Computed values

| Crystal | System | Functional | Remark | Result |
|---|---|---|---|---|
| hydroxylated monoclinic HfO2(-111) slab carrying 2.3 terminal OH groups, 2.3 bridging OH groups and 2.3 H2O molecules per square nanometer of surface | C atom (in C9H21O3Ti; bonded to H, O and 2 C; one of 3 alike) of the adsorbed product of the step O-H* + Ti(OiPr)4 → O-Ti(OiPr)3* + iPrOH, coverage 0.76 × 10¹⁴ cm⁻² | r2SCAN+rVV10 | the product may have lower forms | C–H bond length 1.10 Å; C–O bond length 1.42 Å; C–C bond length 1.52 Å; height above the topmost non-hydrogen atom of the adsorbate-free surface 1.6 Å |
| clean (100) surface of MgO | C atom (bonded to 3 H and C; one of 2 alike) of intact adsorbed iPrOH, coverage 0.71 × 10¹⁴ cm⁻² | r2SCAN+rVV10 | - | C–H bond length 1.09 Å; C–C bond length 1.51 Å; height above the topmost non-hydrogen atom of the adsorbate-free surface 3.6 Å |
| amorphous Al2O3 with 7.2 OH per nm² | C atom (in C11H24N3Zr; bonded to H, 2 C and Zr; one of 5 alike) of reacted ZrCp(NMe2)3 (turned into C11H24N3Zr (with H from the slab, on O)), coverage 0.45 per nm² | r2SCAN+rVV10 | one small patch, and a learned potential made the glass; the surface is metastable, as it has a lower form; other products may be lower | C–H bond length 1.08 Å; C–C bond length 1.41 Å; C–Zr bond length 2.53 Å; height above the topmost non-hydrogen atom of the adsorbate-free surface 3.1 Å |
| bare cubic TaN(100), distorted | C atom (bonded to H, O and 2 C) of intact adsorbed AlMe2(OiPr), coverage 0.65 per nm² | r2SCAN+rVV10 | the thin slab distorts; the surface is metastable, as it has a lower form | C–H bond length 1.09 Å; C–O bond length 1.44 Å; C–C bond length 1.52 Å; height above the topmost non-hydrogen atom of the adsorbate-free surface 2.4 Å |
| α-cristobalite SiO2 (101) with silanol number αOH = 4.9 nm⁻² (single silanols) | C atom (in C6H17N3Zr; bonded to 3 H and N; one of 5 alike) of the adsorbed product of the step O-Zr(NMe2)3* + O → O-Zr(NMe2)2(NMeCH2)* + OH (earlier: Zr(NMe2)4 binds at O-H and loses NMe2 as HNMe2), coverage 0.61 × 10¹⁴ cm⁻² | r2SCAN+rVV10 | the product may have lower forms | C–H bond length 1.10 Å; C–N bond length 1.45 Å; height above the topmost non-hydrogen atom of the adsorbate-free surface 2.1 Å |
| silicon (100) surface in the 2×1 reconstruction with one hydrogen atom bonded to each dimer atom | C atom (in C4H10O2Sb; bonded to 2 H, O and C; one of 2 alike) of the adsorbed product of the step Si-H* + Sb(OEt)3 → Si-Sb(OEt)2* + EtOH, coverage 0.85 × 10¹⁴ cm⁻² | r2SCAN+rVV10 | the product may have lower forms | C–H bond length 1.10 Å; C–O bond length 1.42 Å; C–C bond length 1.51 Å; height above the topmost non-hydrogen atom of the adsorbate-free surface 3.2 Å |
| Ru(0001), with a full layer of H in fcc hollows | C atom (in a molecule with no bond to the surface; bonded to H and 2 C; one of 5 alike) of intact adsorbed aniline, coverage 0.99 per nm² | r2SCAN+rVV10 | - | C–H bond length 1.09 Å; shortest C-C bond distance 1.39 Å; C-C bond length (max) 1.40 Å; height above the topmost non-hydrogen atom of the adsorbate-free surface 3.6 Å |
| NH-terminated TiN(111) (1 ML of NH on the sites of the next N layer) | C atom (in C4H12NSi; bonded to 3 H and C; one of 2 alike) of the adsorbed product of the step N-H* + SiH2(NEt2)2 → N-SiH2(NEt2)* + HNEt2, coverage 1.08 × 10¹⁴ cm⁻² | r2SCAN+rVV10 | an idealized termination; the product may have lower forms | C–H bond length 1.09 Å; C–C bond length 1.53 Å; height above the topmost non-hydrogen atom of the adsorbate-free surface 4.7 Å |
| bare W(110) | C atom (bonded to 2 H, C and Si) of intact adsorbed Si(nPr)Cl3, coverage 0.88 per nm² | r2SCAN+rVV10 | at best metastable, as a reacted form is lower | C–H bond length 1.10 Å; C–C bond length 1.53 Å; C–Si bond length 1.84 Å; height above the topmost non-hydrogen atom of the adsorbate-free surface 3.6 Å |
| β-Si3N4(10-10) (4.5 NH2/nm², 4.5 NH/nm²) | C atom (in C5H7O2, which has no bond to the surface; bonded to 3 H and C; one of 2 alike) of reacted acetylacetone (enol) (split into C5H7O2 (with no bond to the surface) and H (on N)), coverage 0.76 × 10¹⁴ cm⁻² | r2SCAN+rVV10 | other products may be lower | C–H bond length 1.09 Å; C–C bond length 1.52 Å; height above the topmost non-hydrogen atom of the adsorbate-free surface 1.6 Å |
| pristine Co(0001) | C atom (bonded to H, 2 C and Co; one of 2 alike) of intact adsorbed CoCp2, coverage 1.19 × 10¹⁴ cm⁻² | r2SCAN+rVV10 | partly dissociated, with a bond stretched by over 18%; at best metastable, as a reacted form is lower | C–H bond length 1.08 Å; shortest C-C bond distance 1.42 Å; C-C bond length (max) 1.43 Å; C–Co bond length 2.12 Å; height above the topmost non-hydrogen atom of the adsorbate-free surface 3.3 Å |